We ran r²SCAN on monoclinic Al$_4$Cu$_2$Zr$_3$ (C2/m) and found that its interband ε2 (0.5 eV) is 38, its interband ε2 (0.75 eV) is 31, its interband ε2 (1 eV) is 28, its interband ε2 (1.25 eV) is 22, its interband ε2 (1.5 eV) is 20 and its interband ε2 (2 eV) is 17.

We ran r²SCAN on orthorhombic ordered Ta$_{0.75}$Nb$_{0.25}$Mn (Pmmm) and found that its interband ε2 (3 eV) is 29 and its interband ε2 (5 eV) is 16.

We ran r²SCAN on tetragonal GaPd$_{12}$Sb$_3$ (P4/mmm) and found that its interband ε2 (3 eV) is 12 and its interband ε2 (5 eV) is 6.8.

We ran r²SCAN on ZrPd2Au (Pmmn) and found that its interband ε2 (0.5 eV) is 26, its interband ε2 (0.75 eV) is 20, its interband ε2 (1 eV) is 20, its interband ε2 (1.25 eV) is 16, its interband ε2 (1.5 eV) is 16 and its interband ε2 (2 eV) is 19.

When Ca2GaAl (Cmcm) is calculated with r²SCAN, the interband ε2 (3 eV) is 8.2 and the interband ε2 (5 eV) is 6.3.

When Ca4Rh3C5 (C2/m) is calculated with r²SCAN, the interband ε2 (0.5 eV) is 18, the interband ε2 (0.75 eV) is 22, the interband ε2 (1 eV) is 13, the interband ε2 (1.25 eV) is 9.0, the interband ε2 (1.5 eV) is 10 and the interband ε2 (2 eV) is 7.0.

We ran r²SCAN on orthorhombic Au$_5$Sb (Cmmm) and found that its interband ε2 (0.5 eV) is 75, its interband ε2 (0.75 eV) is 56, its interband ε2 (1 eV) is 50, its interband ε2 (1.25 eV) is 39, its interband ε2 (1.5 eV) is 32 and its interband ε2 (2 eV) is 21.

We ran r²SCAN on orthorhombic AgNiCa$_2$ (Amm2) and found that its interband ε2 (0.5 eV) is 29, its interband ε2 (0.75 eV) is 38, its interband ε2 (1 eV) is 26, its interband ε2 (1.25 eV) is 22, its interband ε2 (1.5 eV) is 20 and its interband ε2 (2 eV) is 15.

We ran r²SCAN on tetragonal Rh$_5$Ca$_{12}$ (I4/m) and found that its interband ε2 (0.5 eV) is 38, its interband ε2 (0.75 eV) is 35, its interband ε2 (1 eV) is 34, its interband ε2 (1.25 eV) is 30, its interband ε2 (1.5 eV) is 21 and its interband ε2 (2 eV) is 13.

We ran r²SCAN on TiV4Fe5 (P4/mmm) and found that its interband ε2 (0.5 eV) is 57, its interband ε2 (0.75 eV) is 28, its interband ε2 (1 eV) is 25, its interband ε2 (1.25 eV) is 26, its interband ε2 (1.5 eV) is 23 and its interband ε2 (2 eV) is 17.

When orthorhombic CuPdSr (Imma) is calculated with r²SCAN, the interband ε2 (3 eV) is 8.7 and the interband ε2 (5 eV) is 5.6.

We ran r²SCAN on orthorhombic InCo$_2$Hf$_2$ (Immm) and found that its interband ε2 (0.5 eV) is 56, its interband ε2 (0.75 eV) is 43, its interband ε2 (1 eV) is 36, its interband ε2 (1.25 eV) is 30, its interband ε2 (1.5 eV) is 29 and its interband ε2 (2 eV) is 20.

We ran r²SCAN on tetragonal CrW$_4$Nb$_3$ (P4/mmm) and found that its interband ε2 (0.5 eV) is 66, its interband ε2 (0.75 eV) is 33, its interband ε2 (1 eV) is 33, its interband ε2 (1.25 eV) is 34, its interband ε2 (1.5 eV) is 32 and its interband ε2 (2 eV) is 27.

We ran r²SCAN on cubic Mg$_{23}$Y$_6$As (Fm-3m) and found that its interband ε2 (0.5 eV) is 83, its interband ε2 (0.75 eV) is 80, its interband ε2 (1 eV) is 57, its interband ε2 (1.25 eV) is 41, its interband ε2 (1.5 eV) is 24 and its interband ε2 (2 eV) is 22.

When CuAl (P212121) is calculated with r²SCAN, the interband ε2 (3 eV) is 14 and the interband ε2 (5 eV) is 6.3.

We ran r²SCAN on orthorhombic Al$_3$Cu$_2$PdZrHf$_2$ (Amm2) and found that its interband ε2 (3 eV) is 14 and its interband ε2 (5 eV) is 9.4.

When orthorhombic CoCrH (Pmma) is calculated with r²SCAN, the interband ε2 (3 eV) is 25 and the interband ε2 (5 eV) is 7.1.

We ran r²SCAN on Ba2PdGe (Amm2) and found that its interband ε2 (3 eV) is 11 and its interband ε2 (5 eV) is 4.4.

We ran r²SCAN on orthorhombic In$_4$IrRhLa$_2$ (Amm2) and found that its interband ε2 (0.5 eV) is 53, its interband ε2 (0.75 eV) is 30, its interband ε2 (1 eV) is 18, its interband ε2 (1.25 eV) is 17, its interband ε2 (1.5 eV) is 20 and its interband ε2 (2 eV) is 20.

We ran r²SCAN on ZrNi4Ga2Al (R-3m) and found that its interband ε2 (3 eV) is 9.0 and its interband ε2 (5 eV) is 8.5.

We ran r²SCAN on rhombohedral PtPd$_8$Ca$_2$Sr (R-3m) and found that its interband ε2 (0.5 eV) is 62, its interband ε2 (0.75 eV) is 48, its interband ε2 (1 eV) is 52, its interband ε2 (1.25 eV) is 35, its interband ε2 (1.5 eV) is 23 and its interband ε2 (2 eV) is 20.

When monoclinic Sn$_2$Cu$_2$La (P2$_1$/m) is calculated with r²SCAN, the interband ε2 (0.5 eV) is 64, the interband ε2 (0.75 eV) is 27, the interband ε2 (1 eV) is 18, the interband ε2 (1.25 eV) is 17, the interband ε2 (1.5 eV) is 18 and the interband ε2 (2 eV) is 19.

We ran r²SCAN on tetragonal Ag$_2$YSr (P4/mmm) and found that its interband ε2 (3 eV) is 6.9 and its interband ε2 (5 eV) is 4.3.

We ran r²SCAN on YNiRhGe2 (P4/nmm) and found that its interband ε2 (3 eV) is 10 and its interband ε2 (5 eV) is 8.8.

We ran r²SCAN on orthorhombic Au$_2$La$_4$O (Cmce) and found that its interband ε2 (0.5 eV) is 46, its interband ε2 (0.75 eV) is 39, its interband ε2 (1 eV) is 31, its interband ε2 (1.25 eV) is 29, its interband ε2 (1.5 eV) is 23 and its interband ε2 (2 eV) is 14.

We ran r²SCAN on hexagonal Mo$_2$Sc$_3$Si$_3$ (P6$_3$/mcm) and found that its interband ε2 (3 eV) is 14 and its interband ε2 (5 eV) is 9.8.

We ran r²SCAN on tetragonal Rh$_2$Mg$_2$Ca (P4/mbm) and found that its interband ε2 (3 eV) is 10 and its interband ε2 (5 eV) is 5.8.

When tetragonal GaNi$_4$La$_2$P$_3$ (P-4m2) is calculated with r²SCAN, the interband ε2 (3 eV) is 11 and the interband ε2 (5 eV) is 9.7.

When monoclinic Zn$_7$Pd$_4$Y$_3$ (C2/m) is calculated with r²SCAN, the interband ε2 (0.5 eV) is 105, the interband ε2 (0.75 eV) is 64, the interband ε2 (1 eV) is 45, the interband ε2 (1.25 eV) is 32, the interband ε2 (1.5 eV) is 24 and the interband ε2 (2 eV) is 15.

When orthorhombic AlAg$_2$La (Pnma) is calculated with r²SCAN, the interband ε2 (0.5 eV) is 62, the interband ε2 (0.75 eV) is 50, the interband ε2 (1 eV) is 44, the interband ε2 (1.25 eV) is 34, the interband ε2 (1.5 eV) is 30 and the interband ε2 (2 eV) is 19.

We ran r²SCAN on Ni21Sb2P6 (Fm-3m) and found that its interband ε2 (0.5 eV) is 95, its interband ε2 (0.75 eV) is 55, its interband ε2 (1 eV) is 49, its interband ε2 (1.25 eV) is 29, its interband ε2 (1.5 eV) is 22 and its interband ε2 (2 eV) is 17.

When TiIrP (P21/m) is calculated with r²SCAN, the interband ε2 (0.5 eV) is 42, the interband ε2 (0.75 eV) is 25, the interband ε2 (1 eV) is 24, the interband ε2 (1.25 eV) is 27, the interband ε2 (1.5 eV) is 31 and the interband ε2 (2 eV) is 26.